Simulation summary

formula	case	functional	remark	result
gaseous Al(EtCp)Me2⁻	doublet, rearranged, anion of: (ethylcyclopentadienyl)dimethylaluminium	ωB97X-D3(BJ)	the ion is at best metastable	zero-point energy 5.714 eV
oxygen atom transfer from adsorbed NiO(Me-amd) to the Ni(111) surface leaving adsorbed Ni(Me-amd)	Me-amd: N,N'-dimethylacetamidinate	rev-vdW-DF2	this method missed its lab check	activation energy (Ea) relative to the adsorbed reactant state 0.38 eV
gas-phase reaction Y(OiPr)3 + NH3 → Y(NH2)(OiPr)2 + iPrOH	-	ωB97M(2)//PBE0-D3(BJ)	not checked against measurements; the saddle lies below the separated products; the reactants first form a complex; the barrier from the reactants' complex may be much higher	enthalpy of activation at 298 K (one step, relative to separated reactants) -28.5 kJ/mol
clean GaAs(001)-β2(2×4)	neutral Si atom on Ga's site, 2.55 nm² cell	RPBE//r2SCAN+rVV10	r2SCAN+rVV10 missed its lab check; the reference has a trapped carrier, so it depends on that one's depth	segregation energy from the sixth atomic layer to the second atomic layer (a fourfold site) (negative if favourable) -0.20 eV; segregation energy from the sixth atomic layer to the second atomic layer (a threefold site) (negative if favourable) 0.00 eV